First-principles data

Calculations on Ru(0001) with adsorbed BHOC(CF3)(CHC(CF3)(O)) with rev-vdW-DF2 (remark: some starts fell apart, so it may be short-lived) yield a shortest B–Ru bond length between adsorbate and surface of 2.16 Å, a shortest H–Ru bond length between adsorbate and surface of 1.78 Å, a shortest C–Ru bond length between adsorbate and surface of 2.13 Å, a shortest O–Ru bond length between adsorbate and surface of 2.18 Å, a B-H bond length of the adsorbed species of 1.37 Å and a B-O bond length of the adsorbed species of 1.39 Å.